| compound | system | method | CBM depth below vacuum [eV] |
|---|---|---|---|
| WSSe | 2D sheet | HSE03 | 3.57 |